## vertical ZrS3/InSe heterostructure of monolayers
HSE06 with r²SCAN's spin-orbit shift results
calculated band gap E_g of the bottom layer: 2.388 eV
calculated band gap E_g of the top layer: 2.013 eV

## YRh2/AlN(000-1) stack
r²SCAN with HSE06 band edges results
remark: this method failed its lab check
barrier height Φ_Bn: 1.79 eV
barrier height Φ_Bp: 3.81 eV

## Na on diamond(110)
r²SCAN with HSE06 band edges results
remark: this method failed its lab check
barrier height Φ_Bn: 3.66 eV
barrier height Φ_Bp: 1.63 eV

## LaAlO3/YAl0.5Ga0.5O3 on LaAlO3(001)
a dielectric-dependent hybrid + SOC results
remark: this method failed a lab check: barrier for electrons
conduction band step from the first layer to the second layer: 1.557 eV

## NdSe(100) (Fm-3m)/Hf5Te4(110) (I4/m) junction
r²SCAN+rVV10 results
ideal work of separation: 0.88 J/m²
closest atomic contact across the interface: 3.01 Å
contact potential difference (CPD): -1.02 eV

## ZrCu5/In2AsP(001) stack
r²SCAN with HSE06 band edges results
remark: this method failed its lab check
barrier height Φ_Bn: -0.14 eV
barrier height Φ_Bp: 0.89 eV

## Ba2CaWO6(001) (I4/m)/Pb2ZrTiO6(110) (I4mm) [perovskite (100)] junction
r²SCAN+rVV10 results
ideal work of separation: 2.81 J/m²
closest atomic contact across the interface: 1.84 Å
interfacial dipole shift: -1.88 eV

## PbSe(110) (Fm-3m)/HfSiO4(100) (I4_1/amd) junction
r²SCAN+rVV10 results
ideal work of separation: 0.91 J/m²
closest atomic contact across the interface: 2.34 Å
interfacial dipole shift: -0.63 eV